DFT results

## caesium-I
BEEF-vdW results
remark: from a calculation that gave no moduli
elastic modulus C11: 2.2 GPa
elastic modulus C12: 1.9 GPa
elastic modulus C13: 1.9 GPa
elastic modulus C33: 2.2 GPa
elastic modulus C44: 1.4 GPa
elastic modulus C66: 1.4 GPa
experimental value: C11 = 2.5 GPa (bcc, 298 K), C12 = 2.1 GPa (bcc, 298 K), C44 = 1.48 GPa (bcc, single crystal, 78 K)

## Ba2FeO6Pd [Fm-3m]
r²SCAN+U results
Pd magnetic moment: 0.25 μ_B

## PdS2(001) (Pbca)/BiOCl(001) (P4/nmm) heterojunction
r²SCAN+rVV10 with HSE06 band edges results
remark: this method missed its lab check
CBM of PdS2 relative to BiOCl: 0.36 eV

## Co3Ir [Pnma], Mössbauer signal from 193Ir nuclei
r²SCAN results
quadrupole splitting ΔE_Q of Ir: -0.22 mm/s
iridium electric field gradient (V_zz): -1.41 ×10²¹ V/m²
asymmetry parameter η of the Ir EFG tensor: 0.42